La<sub>6</sub>Ag<sub>2</sub>O (P2<sub>1</sub>/c, monoclinic) was studied in DFT (r2SCAN), where its mean La Bader volume equals 31.0 Å3, its mean Ag Bader volume equals 33.8 Å3 and its mean O Bader volume equals 13.3 Å3.

Within DFT (r2SCAN), Y<sub>2</sub>HfRh<sub>2</sub> (P4/mbm, tetragonal) is found to have a mean Y Bader volume of 15.9 Å3, a mean Hf Bader volume of 21.6 Å3 and a mean Rh Bader volume of 27.3 Å3.